Computed values

When N on O's site (2.4 Å into the amorphous HfO2 from the electrode's outer plane; nearest its centre are N at 0.0 Å, Hf at 2.0 Å and Hf at 2.0 Å) in a stack of a-HfO2 between two TiN(001) contacts is calculated with PBEsol on r2SCAN geometries (remark: atoms' shifts narrowly missed their lab check; one small model of the interface; the stack has a lower, rebuilt form; includes a wider rearrangement of the stack), the initial-state O 1s binding-energy shift caused by the defect (one atom 3.2 Å from the defect's centre) is 0.04 eV, the initial-state N 1s binding-energy shift caused by the defect (one atom 3.3 Å from the defect's centre) is 0.02 eV and the initial-state O 1s binding-energy shift caused by the defect (one atom 3.4 Å from the defect's centre) is 0.48 eV.
When an O vacancy (charge +2; 2.2 Å into the amorphous InGaZn4O7 from the interface; nearest its centre are Zn at 2.4 Å, Zn at 2.4 Å and Zn at 2.5 Å) in a stack of amorphous Al2O3 on amorphous InGaZn4O7 is calculated with PBEsol on HSE06 geometries (remark: atoms' shifts narrowly missed their lab check; one small model of the interface), the initial-state O 1s binding-energy shift caused by the defect (one atom 3.0 Å from the defect's centre) is 0.78 eV, the initial-state O 1s binding-energy shift caused by the defect (one atom 3.1 Å from the defect's centre) is 0.44 eV, the initial-state O 1s binding-energy shift caused by the defect (one atom 3.2 Å from the defect's centre) is 0.64 eV, the initial-state O 1s binding-energy shift caused by the defect (one atom 3.3 Å from the defect's centre) is 0.61 eV, the initial-state O 1s binding-energy shift caused by the defect (one atom 3.5 Å from the defect's centre, the lower in value of 2 sorts there) is 0.48 eV and the initial-state O 1s binding-energy shift caused by the defect (one atom 3.5 Å from the defect's centre, the higher in value of 2 sorts there) is 0.68 eV.
When an O vacancy (charge 0; 5.6 Å into the amorphous Hf0.5Zr0.5O2 from the interface; nearest its centre are Zr at 2.0 Å, Zr at 2.1 Å and O at 2.3 Å) in a stack of amorphous Hf0.5Zr0.5O2 on amorphous SiO2 is calculated with PBEsol on HSE06 geometries (remark: atoms' shifts narrowly missed their lab check; one small model of the interface; includes a wider rearrangement of the stack), the initial-state O 1s binding-energy shift caused by the defect (one atom 3.5 Å from the defect's centre, the higher in value of 2 sorts there) is 0.11 eV, the initial-state O 1s binding-energy shift caused by the defect (one atom 3.7 Å from the defect's centre) is 0.10 eV, the initial-state Hf 4f binding-energy shift caused by the defect (one atom 3.9 Å from the defect's centre) is 0.14 eV and the initial-state O 1s binding-energy shift caused by the defect (one atom 3.9 Å from the defect's centre) is 0.16 eV.
We ran PBEsol on HSE06 geometries on Sn on Ga's site with added H (charge +2; 2.0 Å into the amorphous InGaZnO4 from the interface; nearest its centre are O at 1.5 Å, O at 1.7 Å and H at 1.8 Å) in a stack of amorphous Al2O3 on an amorphous InGaZnO4 substrate (remark: atoms' shifts narrowly missed their lab check; one small model of the interface; includes a wider rearrangement of the stack) and found that its initial-state O 1s binding-energy shift caused by the defect (one atom 1.5 Å from the defect's centre) is 0.66 eV, its initial-state O 1s binding-energy shift caused by the defect (one atom 1.7 Å from the defect's centre) is 0.20 eV, its initial-state O 1s binding-energy shift caused by the defect (one atom 2.1 Å from the defect's centre) is 1.54 eV, its initial-state Zn 2p binding-energy shift caused by the defect (one atom 2.2 Å from the defect's centre) is 0.67 eV, its initial-state O 1s binding-energy shift caused by the defect (one atom 2.4 Å from the defect's centre) is 0.75 eV and its initial-state Ga 2p binding-energy shift caused by the defect (one atom 2.9 Å from the defect's centre) is 0.41 eV.
We ran PBEsol on r2SCAN geometries on interstitial H (1.3 Å outside the electrode's outer plane; nearest its centre are H at 0.0 Å, W at 1.9 Å and W at 1.9 Å) in a stack of monoclinic-phase HfO2(010) capacitor with W(110) electrodes and 5.6 excess O atoms per nm² (remark: atoms' shifts narrowly missed their lab check; one small model of the interface) and found that its initial-state O 1s binding-energy shift caused by the defect (one atom 3.5 Å from the defect's centre) is 0.03 eV, its initial-state W 4f binding-energy shift caused by the defect (one atom 3.6 Å from the defect's centre) is 0.02 eV, its initial-state O 1s binding-energy shift caused by the defect (one atom 3.6 Å from the defect's centre) is 0.05 eV and its initial-state O 1s binding-energy shift caused by the defect (one atom 3.7 Å from the defect's centre) is 0.02 eV.
When an O vacancy (charge +2; 3.1 Å into the amorphous HfO2 from the interface; nearest its centre are O at 1.4 Å, Hf at 1.9 Å and O at 2.2 Å) in a stack of amorphous HfO2 on an amorphous InGaZn4O7 substrate is calculated with PBEsol on HSE06 geometries (remark: atoms' shifts narrowly missed their lab check; one small model of the interface; includes a wider rearrangement of the stack), the initial-state O 1s binding-energy shift caused by the defect (one atom 1.4 Å from the defect's centre) is 0.83 eV, the initial-state Hf 4f binding-energy shift caused by the defect (one atom 1.9 Å from the defect's centre) is 0.15 eV, the initial-state O 1s binding-energy shift caused by the defect (one atom 2.2 Å from the defect's centre, the lower in value of 2 sorts there) is 0.34 eV, the initial-state O 1s binding-energy shift caused by the defect (one atom 2.2 Å from the defect's centre, the higher in value of 2 sorts there) is 0.44 eV, the initial-state Zn 2p binding-energy shift caused by the defect (one atom 2.3 Å from the defect's centre) is 0.56 eV and the initial-state Hf 4f binding-energy shift caused by the defect (one atom 2.3 Å from the defect's centre) is 0.27 eV.
We ran PBEsol on HSE06 geometries on an O vacancy (charge 0; 4.3 Å into the amorphous SiO2 from the interface at the C face (000-1) of 4H-SiC; nearest its centre are Si at 1.3 Å, Si at 1.4 Å and O at 2.3 Å) in a stack of nitrided SiO2/4H-SiC (polar faces) (remark: atoms' shifts narrowly missed their lab check; one small model of the interface) and found that its initial-state O 1s binding-energy shift caused by the defect (mean over 2 atoms 2.6 Å from the defect's centre) is -0.03 eV, its initial-state O 1s binding-energy shift caused by the defect (one atom 2.9 Å from the defect's centre) is 0.13 eV, its initial-state Si 2p binding-energy shift caused by the defect (one atom 3.3 Å from the defect's centre) is 0.13 eV, its initial-state O 1s binding-energy shift caused by the defect (one atom 3.4 Å from the defect's centre) is 0.00 eV, its initial-state O 1s binding-energy shift caused by the defect (one atom 3.5 Å from the defect's centre) is -0.07 eV and its initial-state O 1s binding-energy shift caused by the defect (one atom 3.6 Å from the defect's centre) is 0.04 eV.
We ran PBEsol on HSE06 geometries on Al on In's site with added H (charge +1; 6.9 Å into the amorphous In3GaZn2O8 from the interface; nearest its centre are O at 1.0 Å, Al at 1.4 Å and H at 1.4 Å) in a stack of amorphous Al2O3 on an amorphous In3GaZn2O8 substrate (remark: atoms' shifts narrowly missed their lab check; one small model of the interface) and found that its initial-state O 1s binding-energy shift caused by the defect (one atom 3.6 Å from the defect's centre) is 0.29 eV, its initial-state In 3d binding-energy shift caused by the defect (one atom 3.7 Å from the defect's centre) is 0.12 eV, its initial-state In 3d binding-energy shift caused by the defect (one atom 4.1 Å from the defect's centre) is 0.35 eV and its initial-state Zn 2p binding-energy shift caused by the defect (one atom 4.1 Å from the defect's centre) is 0.25 eV.